Compound	Symmetry	Functional	Resistivity ρ at 300 K [μΩ-cm]	experiment
Ta$_{2}$CAs	P6$_{3}$/mmc	DFT (PBEsol)	15.4	-
AcCuSb$_{2}$	P4/nmm	r2SCAN meta-GGA	65.6	-
LuCuGe	P63mc	DFT (PBEsol)	22.2	-
Pt$_{2}$SnSb	P$\bar{6}$m2	r2SCAN meta-GGA	14.9	-
Nb2C	P-3m1	DFT (PBEsol)	35.3	Nb2C (hcp, P63/mmc): resistivity = 65 μΩ cm (298 K)
VReRhGa	F$\bar{4}$3m	r2SCAN meta-GGA	47.5	-
Pd$_{2}$Zn	I4/mmm	DFT (PBEsol)	2.7	-
NaCa$_{3}$N	P3m1	r2SCAN meta-GGA	9.2	-